Task: estimate the DFT (PBE) result for La3NbO7 (lanthanum niobium oxide) [Cmcm, #63] (-4.5% uniaxial deformation along [100]) (remark: doubtful).
Answer: me* 1.28 m₀

Task: estimate the GFN1-xTB (tight binding) result for Ge3Si7 [Cm, #8] (uniaxially strained by +2.4% along [100], zero transverse strain).
Answer: me* 0.33 m₀